First-principles data

trigonal TaTi$_4$S$_6$Se$_4$ (P3m1) was studied in vdW-DF-cx, where its density of states within about 0.4 eV of the Fermi level equals 0.361 states/eV per atom.
CsLiHgF6 (P312) was studied in vdW-DF3-opt2, where its density of states within about 0.4 eV of the Fermi level equals 0.603 states/eV per atom.
Within DFT (PBEsol), cubic Mo$_2$IrNiSi$_2$ (F-43m) (at 2 GPa) is found to have a density of states within about 0.4 eV of the Fermi level of 0.940 states/eV per atom.
hexagonal GaB$_2$As$_3$ (P6$_3$mc) was studied in DFT (PBEsol), where its density of states within about 0.4 eV of the Fermi level equals 0.110 states/eV per atom.